With r²SCAN+U, we obtain for Na3Mn2O5 (P1, no. 1) a mean atomic volume of 10.4 Å3/atom.